An ordered monolayer of the phosphonic acid C6H2F5O3P (R-PO(OH)2 → RPO3H* + ½ H2, R = pentafluorophenyl) on Cu(111) (clean surface) (2.6 × 10¹⁴ molecules/cm², 1 per cell) was studied in rev-vdW-DF2 (remark: this kind of calculation missed its lab check; such tilts were far too large), where its chain tilt angle from the surface normal equals 43 deg.
free-standing SnO2 in the rutile structure (P42/mnm, (100) slab, thickness = 6 cation layers) (cell: 2×1, cell area: 30 Å², NH3 uptake: 1 per face per cell) was studied in r2SCAN+rVV10 (remark: not checked against measurements), where its average bond distance in metal layer 1 counting inward from the surface (mean of top and bottom) equals 2.070 angstrom, its average bond distance in metal layer 2 counting inward from the surface (mean of top and bottom) equals 2.060 angstrom and its average bond distance in metal layer 3 counting inward from the surface (mean of top and bottom) equals 2.060 angstrom.
Oxygen hopping between interstitial positions in RuAl [Pm-3m, No. 221] (O2 atmosphere at 1 bar, treated as a dilute solid solution with no compound precipitation) was studied in RPBE + harmonic transition-state theory on rescaled r2SCAN geometries and vibrations (remark: not checked against measurements), where its log10 permeability in atoms/(m·s) at 400 °C equals 9.7 and its log10 permeability in atoms/(m·s) at 800 °C equals 12.9.
Zinc hopping between interstitial positions in ZB GaAs (path: the lowest for long-range travel, charge +2) was studied in PBEsol (remark: the same calculation in r2SCAN missed its lab check), where its pressure derivative of the migration barrier, dE_m/dP equals 0.5 Å^3, its dE_m/dε for in-plane biaxial strain, (001) plane (ε > 0 in tension) equals -3 meV/%, its lower limit over orientations of the slope of hopping barrier versus tensile strain, uniaxial loading along [110] equals -6 meV/% and its maximum strain derivative of the migration barrier over orientations, uniaxial stress along [110] (tensile strain positive) equals 3 meV/%.
Within HSE06 on r2SCAN geometries, a Zn atom (bonded to 4 O at 1.90 to 2.04 Å) in amorphous InGaZnO4 of low density (5.53 g/cm³) (defect-free, quenched sample 1) (remark: such values missed their lab check; a learned potential made the glass) is found to have a zinc-67 quadrupolar coupling C_Q of -21.0 MHz.
Within ωB97M-V/SMD//B3LYP-D4, the third transition state in the aqueous oxidation of the Si-Si bond of SiF-Si at a corner of a ten-atom cage cut from silicon and capped with H, as on a (111) face (a cluster model of silicon) by HO2⁻ (3 further explicit waters, etchant at 1 mol/L, multistep oxidation; at this point: Si-O forms, O-O breaks and H transfer) is found to have an IAO charge on the central Si atom of 1.12 e and a charge of the departing Si atom in the intrinsic atomic orbital basis of -0.22 e.
The reaction 1/2 O2(g) → O(surface) on originally adsorbate-free diamond(100) with rows of non-buckled dimers in 2×1 order, with 7.9 O nm⁻² added by adsorption (1.01 nm² slab cell) was studied in rev-vdW-DF2//r2SCAN+rVV10 (remark: r2SCAN+rVV10 missed its lab check on metals; a rebuilt layer, which a real surface needn't reach; r2SCAN+rVV10's magnetism here may be an artefact), where its average ΔE of reaction over the coverage range from zero to the present coverage equals -2.82 eV and its ΔE_r averaged over the coverage interval starting at 4.0 nm⁻² and ending at this coverage equals -2.78 eV.
Within PBEsol on HSE06 geometries, a nearest-neighbor F_O–V_Ga pair in beta-Ga2O3 (charge 0, spin 1, on the Ga site with 4 O at a mean 1.84 Å and the O site with 3 Ga at a mean 1.91 Å, about C1 symmetry, nucleus: Ga with 6 O at 1.89 to 2.03 Å, part of the defect, 3.69 Å from the atom with the most spin) is found to have a ⁶⁹Ga nuclear quadrupole coupling eQV_zz/h of 17.2 MHz and a Voronoi spin population of the atom of -0.007 electrons.
Within r2SCAN+rVV10, a free-standing (011) slab of polar orthorhombic (Pca21) HfO2 with 8 cation layers (polar c axis, Cl⁻ adsorption on the positive face and H⁺ adsorption on the negative face, 1 of each per 37 Å² surface cell) (remark: not checked against measurements) is found to have an out-of-plane distance between metal-ion layers 1 and 2, numbered from the positively poled face of 1.394 angstrom, an out-of-plane distance between metal-ion layers 2 and 3, numbered from the positively poled face of 1.962 angstrom, an out-of-plane distance between metal-ion layers 3 and 4, numbered from the positively poled face of 1.722 angstrom, an out-of-plane distance between metal-ion layers 4 and 5, numbered from the positively poled face of 1.820 angstrom, an out-of-plane distance between metal-ion layers 5 and 6, numbered from the positively poled face of 1.738 angstrom and an out-of-plane distance between metal-ion layers 6 and 7, numbered from the positively poled face of 1.861 angstrom.
the hcp Ru(0001) / D022 Al3Nb(112) junction (sequence from the lowest layer up, 13:3 near-coincidence of surface cells, strains within 2%, 21° rotation between one crystal's close-packed rows and the next's) was studied in RPBE (remark: the same calculation in r2SCAN missed its lab check; an idealized interface), where its Ru/Al3Nb work of adhesion, Ru lower and Al3Nb upper equals 3.43 J/m^2.
the gas-phase dissociative ionization e⁻ + BCl3(NMe3) → BCl2(NMe3) + Cl⁺ + 2 e⁻ was studied in B2GP-PLYP-D3(BJ)//ωB97X-D3(BJ) (remark: not checked against measurements), where its thermochemical onset at 0 K equals 17.79 eV.
Within r2SCAN+rVV10, a Hf atom (in H2HfO2; bonded to 2 O, and to 3 O of the surface) of the adsorbed product of the step O-H* + O-Hf(OH)3* → (O)2Hf(OH)2* + H2O (earlier: HfCl4 binds at O-H and loses Cl as HCl, then H2O replaces the grafted group's Cl with OH, releasing HCl (three times)) on α-Al2O3 (0001) (hydroxylated, bridging OH: 15.3 nm⁻²) (θ = 0.73 nm⁻²) (remark: the product may have lower forms) is found to have a length of the shortest hafnium–oxygen bond of 1.96 angstrom, a length of the longest hafnium–oxygen bond of 2.00 angstrom, a minimum adsorbate–substrate bond length d(Hf–O) of 1.95 angstrom, a maximum bond length r_max(Hf–O_surf) of 2.33 angstrom and a vertical distance above the highest heavy atom of the adsorbate-free surface of 1.4 angstrom.